tetragonal intermetallic RuIn₃ (#136) (+0.8% strain applied along the [110] axis) was studied in GGA-PBEsol, where its strain energy equals 0.586 meV per atom and its uniaxial tensile stress (negative in compression) equals 1.059 GPa.
Within GGA-PBEsol, In4N2PSb (P3m1) (-1% biaxial strain in the (0001) plane) (remark: doubtful) is found to have a strain energy of 1.521 meV per atom.
monoclinic strontium aluminum arsenide Sr₃Al₂As₄ (#15) (biaxially strained by +1.5% in the (100) plane) was studied in GGA-PBEsol, where its strain energy equals 3.412 meV per atom and its mean in-plane stress (negative in compression) equals 1.329 GPa.
alpha-dilithium oxide (+3% strain applied along the [001] axis) was studied in BLYP, where its strain energy equals 4.386 meV per atom and its uniaxial tensile stress (negative in compression) equals 5.817 GPa.
monoclinic Ag₂Ga₂S₃Te (#5) (biaxially strained by -1.5% in the (010) plane) was studied in PET-OMat-S (machine-learned potential), where its strain energy equals 1.916 meV per atom and its mean in-plane stress (negative in compression) equals -0.880 GPa.
Within GGA-PBEsol, RbLiCdO2 (C2/m) (+1% biaxial strain in the (001) plane) is found to have a strain energy of 1.025 meV per atom and a mean in-plane stress (negative in compression) of 1.016 GPa.
Cu2ZnSiS4 (Pc) (+1.5% biaxial strain in the (001) plane, other dimensions held) was studied in PET-MAD-S 1.6+D3(BJ) (machine-learned potential), where its strain energy equals 4.855 meV per atom and its mean in-plane stress (negative in compression) equals 2.826 GPa.
monoclinic lead cadmium tin telluride PbCdSn₂Te₄ (#10) (ε = -2.4% along [001], all other strain components zero) was studied in PET-OMat-S (machine-learned potential), where its strain energy equals 3.760 meV per atom and its uniaxial tensile stress (negative in compression) equals -1.566 GPa.
rhombohedral PbBrI (#166) (biaxially strained by +1% in the (0001) plane) was studied in LDA, where its strain energy equals 0.668 meV per atom and its mean in-plane stress (negative in compression) equals 0.297 GPa.
tetragonal Zn₂SnGeP₄ (#82) (shear strain of +1.2% between the [100] and [001] directions) was studied in PET-OMat-S+D3(BJ) (machine-learned potential), where its strain energy equals 0.604 meV per atom and its τ_shear equals 0.743 GPa.
rhombohedral scandium gallium zinc oxide ScGaZnO₄ (#160) (biaxially strained by -0.75% in the (0001) plane) was studied in rVV10, where its strain energy equals 1.401 meV per atom and its mean in-plane stress (negative in compression) equals -2.215 GPa.
Within rigid-ion Morse (force field), rock salt strontium monoxide (biaxially strained by +2.4% in the (110) plane) is found to have a strain energy of 8.104 meV per atom and a mean in-plane stress (negative in compression) of 3.081 GPa.
Within GGA-PBEsol, Sc3Co2Ga (P4/mmm) (-2.4% uniaxial strain along [001]) (remark: doubtful) is found to have a strain energy of 2.842 meV per atom.
Within rev-vdW-DF2, 4H-stannic sulfide (#186) (ε = -3.6% along [112̄0], all other strain components zero) is found to have a strain energy of 12.78 meV per atom and a uniaxial tensile stress (negative in compression) of -4.973 GPa.
Within WC, monoclinic Ca₄PCl₅ (#12) (-1% strain applied along the [100] axis) is found to have a strain energy of 0.545 meV per atom and a uniaxial tensile stress (negative in compression) of -0.660 GPa.
Ga2Se2Te (I41md) (-0.5% uniaxial strain along [001]) was studied in AM05, where its strain energy equals 0.119 meV per atom and its uniaxial tensile stress (negative in compression) equals -0.177 GPa.
Within GGA-PBEsol, La2Y2O4TeSe (Amm2) (-1% biaxial strain in the (001) plane) is found to have a strain energy of 2.363 meV per atom and a mean in-plane stress (negative in compression) of -1.983 GPa.
orthorhombic scandium gallium aluminum nitride ScGaAl₂N₄ (#65) (-0.75% strain applied along the [100] axis) was studied in PET-OMAD-S (machine-learned potential), where its strain energy equals 0.648 meV per atom and its uniaxial tensile stress (negative in compression) equals -3.072 GPa.
Within r²SCAN, rhombohedral tin silicide SnSi₃ (#160) (biaxially strained by +0.8% in the (0001) plane) is found to have a strain energy of 1.673 meV per atom and a mean in-plane stress (negative in compression) of 1.397 GPa.
tetragonal NaLiCuPS₄ (#82) (biaxially strained by +0.8% in the (001) plane) was studied in r²SCAN+D3(BJ), where its strain energy equals 0.302 meV per atom and its mean in-plane stress (negative in compression) equals 0.320 GPa.
Within MACE-MPA-0 (machine-learned potential), delta-Al₃Ni₂ (#164) (-2% strain applied along the [112̄0] axis) is found to have a strain energy of 3.654 meV per atom and a uniaxial tensile stress (negative in compression) of -4.185 GPa.
Cd2Zn2S3Se (Cmm2) (+3.6% uniaxial strain along [010]) was studied in Stillinger-Weber (force field), where its strain energy equals 9.388 meV per atom and its uniaxial tensile stress (negative in compression) equals 3.601 GPa.
beta-Cu2HgI4 (I-42m) (+3% uniaxial strain along [001]) was studied in MACE-MPA-0+D3(BJ) (machine-learned potential), where its strain energy equals 1.065 meV per atom and its uniaxial tensile stress (negative in compression) equals 0.364 GPa.
4H-carborundum (biaxially strained by +1% in the (101̄0) plane) was studied in PET-MAD-S 1.6 (machine-learned potential), where its strain energy equals 3.090 meV per atom and its mean in-plane stress (negative in compression) equals 4.813 GPa.
Within r²SCAN, triclinic Ca₄AsP₁₁ (#1) (biaxially strained by -1% in the (100) plane) is found to have a strain energy of 1.072 meV per atom and a mean in-plane stress (negative in compression) of -0.768 GPa.
Within r²SCAN, BaNiF6 (R-3m) (-1% uniaxial strain along [1-100]) is found to have a strain energy of 0.344 meV per atom and a uniaxial tensile stress (negative in compression) of -0.846 GPa.
Within rVV10, monoclinic gallium aluminum telluride Ga₂AlTe₃ (#12) (-2.4% strain applied along the [010] axis) is found to have a strain energy of 3.292 meV per atom and a uniaxial tensile stress (negative in compression) of -1.419 GPa.
Within EAM (force field), rhombohedral intermetallic Pt₂Au₃ (#166) (biaxially strained by -2% in the (0001) plane) is found to have a strain energy of 10.25 meV per atom and a mean in-plane stress (negative in compression) of -4.457 GPa.
Within r²SCAN+rVV10, tetragonal copper cadmium tin telluride Cu₂CdSnTe₄ (#121) (-1.6% strain applied along the [001] axis) is found to have a strain energy of 0.829 meV per atom and a uniaxial tensile stress (negative in compression) of -0.548 GPa.
monoclinic ScAgSSe (#8) (-3% biaxial (010) strain at constant perpendicular cell length) was studied in r²SCAN, where its strain energy equals 20.18 meV per atom and its mean in-plane stress (negative in compression) equals -5.418 GPa.
tetragonal Li₅PS (#123) (+0.8% strain applied along the [001] axis) was studied in r²SCAN, where its strain energy equals 0.175 meV per atom and its uniaxial tensile stress (negative in compression) equals 0.499 GPa.
2H-gallium monophosphide (biaxially strained by +0.5% in the (112̄0) plane) was studied in PET-OMAD-S (machine-learned potential), where its strain energy equals 0.545 meV per atom and its mean in-plane stress (negative in compression) equals 0.832 GPa.